Simulation summary

* oxygen interstitial (O_i) in a-In-Ga-Zn-O with In:Ga:Zn = 1:1:2, at a site where it rests at charge 0 as a peroxide ion, with O bonded to Ga at 2.13 Å, Zn at 2.16 Å, In at 2.22 Å, and O bonded to Ga at 1.91 Å, Zn at 2.10 Å, Zn at 2.11 Å: HSE06 (remark: a learned potential made the glass; not checked against measurements, and a related check on crystals missed; the RPA puts such levels lower in energy; one site in one model; includes a lasting rearrangement of the glass) transition level below conduction band (0/-2) 0.88 eV
* peroxo species hosting self-trapped holes (charge state +2) in amorphous In-Ga-Zn-O (cation composition 2:1:2), on atoms within a few Å of an O site at the top of the valence band, originally bonded to Zn at 1.97 Å, Zn at 2.01 Å, In at 2.12 Å, In at 2.15 Å: HISS (remark: a learned potential made the glass; not checked against measurements, and a related check on crystals missed; one site in one model) transition level below conduction band (+2/0) 2.24 eV, transition level above valence band (+2/0) 0.99 eV
* hydrogen interstitial (H_i) in a-In-Ga-Zn-O with In:Ga:Zn = 2:1:3, realization no. 5 of the 162-atom cell: HISS (remark: a learned potential made the glass; not checked against measurements) transition level below conduction band (+1/-1, between each charge's most stable site, counting only the hydride at -1) -0.61 eV, transition level below conduction band (+1/-1, between each charge's most stable site) -0.61 eV
* a-Ga2O3 with interstitial O, where at net charge 0 the defect is a peroxide dumbbell, its two O ends bound to Ga at 1.88/2.15 Å and 1.98/2.08 Å respectively: HSE06 (relaxed in HSE06) (remark: a learned potential made the glass; not checked against measurements, and a related check on crystals missed; one site in one model) transition level below conduction band (0/-1) 1.54 eV, transition level below conduction band (-1/-2) 2.02 eV, transition level above valence band (0/-2) 1.72 eV, transition level above valence band (0/-1) 1.97 eV, transition level above valence band (-1/-2) 1.48 eV
* molecular O2 at an interstitial site in a-Ga-Zn-O (Ga:Zn atomic ratio 5:1), void-adjacent site whose q = 0 configuration is triplet O2 with neither O metal-bound: HISS (remark: a learned potential made the glass; not checked against measurements, and a related check on crystals missed; one site in one model) transition level below conduction band (0/-2) 1.33 eV, transition level below conduction band (0/-1) 1.45 eV, transition level below conduction band (-1/-2) 1.21 eV
* interstitial O2 in a-InGaZnO with In:Ga:Zn = 1:2:1, void-adjacent site whose q = 0 configuration is triplet O2 with neither O metal-bound: HISS (remark: a learned potential made the glass; not checked against measurements, and a related check on crystals missed; one site in one model) transition level below conduction band (0/-2) 0.92 eV, transition level below conduction band (0/-1) 1.15 eV, transition level below conduction band (-1/-2) 0.69 eV
* O_i in amorphous InGaZnO4 generated with a cooling rate of 270 K/ps, at a site where it rests at charge 0 as a peroxide ion, with O bonded to Ga at 2.05 Å, and O bonded to Zn at 1.98 Å, In at 2.28 Å, In at 2.29 Å: DD-PBE0 (remark: a learned potential made the glass; not checked against measurements, and a related check on crystals missed; a single hole may be bound too weakly; one site in one model; includes a lasting rearrangement of the glass; a lower form of another sort isn't counted) transition level below conduction band (0/-1) 1.29 eV, transition level below conduction band (-1/-2) 1.99 eV, transition level above valence band (0/-1) 2.21 eV, transition level above valence band (-1/-2) 1.51 eV
* peroxo species hosting self-trapped holes (charge state +2) in amorphous In-Ga-Zn-O (cation composition 2:3:1), on atoms within a few angstroms of one oxygen site at the valence band top, originally bonded to gallium at 1.90 Å, zinc at 1.96 Å and indium at 2.09 Å: r²SCAN (remark: a learned potential made the glass; not checked against measurements, and a related check on crystals missed; one site in one model) transition level below conduction band (+2/0) 1.58 eV, transition level above valence band (+2/0) 0.10 eV